Computed values

Calculations on an I atom (bonded to H, and to 3 Rh of the surface) of intact adsorbed HI on uncovered (111) face of rhodium (adsorbate coverage of 1.01 per nm²) with RPBE ΔSCF on r²SCAN+rVV10 geometries (remark: not checked against measurements; at best metastable, as a reacted form is lower) yield a BE(I 3d5/2) + Φ(adsorbate-free surface) − BE(I 3d5/2, I bonded to H in HI gas) of -1.81 eV.